compound; space group; case; theory; remark; result
CdAl4Sb4S; R3m; (11-20) surface, 4.3 Å film; mBEEF; -; ionization energy 5.7 eV
Bi3Sb3Se2Te7; P3m1; Br substituting for Te (site 7 of 7), 1 in 21; HSE06+D3(BJ); -; "calculated max. energy gap near E_F 0.660 eV; calculated ε(lowest unoccupied) − ε(highest occupied) 0.000 eV"
HNiOCl; R3m; -; PBEsol+SOC; -; magnetic moment 0.5 Bohr magnetons per atom
Cu3AsS4; P-43m; -; DFT (PBEsol); doubtful: the average over energy may be far from the value at the Fermi level itself, and can even change the other way; N(E) within ~0.4 eV of E_F 0.390 states/eV per atom
Co₃Si₄; C2/m; -; DFT (r2SCAN); -; mean bond length at the Si site for 5-fold coordination 2.338 Å
TaNi₃; Pm-3n; Ti_Ta, 1 in 8; DFT (PBEsol); -; substitutional energy -0.1 eV
(10-11) Ir₃Cu₂ surface; R-3m; 9.2 Å film; HSE12s; doubtful: it includes the strain energy of another functional's geometry; γ_surf 2.5 J m⁻²
YScAl₂N₄; R3m; Zr_Y, 1 in 4; hybrid DFT (HSE06); doubtful: it includes the strain energy of another functional's geometry; substitutional energy -0.6 eV
Pd₃TlH; Pm-3m; neutral Va_Pd, 40-atom cell, from the pure elements; DFT (PBEsol); -; formation energy E_f 0.9 eV
La₂Pd₄Ge₃As; P4mm; neutral As_Ge (site 3 of 3), 30-atom cell, from the pure elements; DFT (r2SCAN); -; formation energy E_f -0.2 eV
(11-20) Ga₂Al₃P₅ surface; R3m; 3.9 Å film; DFT (PBEsol); -; calculated electronic band gap 2.0 eV
MgZnSe₂; Cm; neutral Va_Zn (site 1 of 3), 24-atom cell; DFT (r2SCAN); -; "average outward displacement of the defect's nearest neighbors 0.064 Å; maximum host-atom displacement Δr_max 0.238 Å"